First-principles data

In the lab, unstrained NiO (Fm-3m) shows an ordered moment of 2 μB (for Ni, bulk). According to HSEsol, bunsenite (NiO) (+1.6% biaxial strain parallel to (001)) (remark: not the ground state) has a maximum local spin moment of 1.733 μB.
According to PBEsol, Ba2BiTaO6 (barium bismuth tantalum oxide) (space group #12) ([100] axis strained uniaxially by +2%) has a largest O–ligand distance in the first coordination shell of 2.003 Å and a mean transverse strain ε_trans of -0.577 %.
As measured, unstrained BaS (NaCl structure, Fm-3m) has a smallest direct gap of 3.94 eV (2 K, at X). At the r2SCAN level, BaS (barium sulfide) (space group #194) (sheared by +4.5% between the [0001] and [11-20] axes) shows a calculated minimum direct band gap of 2.579 eV.
According to GFN1-xTB (tight binding), As5B6Sb (space group #8) (-1% biaxial strain parallel to (001)) has a calculated minimum direct band gap of 1.287 eV.
According to MACE-MPA-0 (machine-learned potential), the Mg-Zr-Pt-Ga compound MgZrPt4Ga2 (space group #38) (remark: without LO-TO splitting) has a highest-frequency Γ mode without LO–TO splitting of 244 cm^-1.
At the HLE16 level, CdHgZn4S6 (space group P3m1) shows a calculated minimum direct band gap of 2.000 eV.
According to HSE12s+SOC, fergusonite LuNbO4 ([010] axis strained uniaxially by +2%) has a volume of 11.9 Å³ per atom.
At the PBEsol level, TaMo15 (space group Pm-3m) (+1% biaxial strain in the (001) plane) shows a calculated energy gap of 0.00 eV.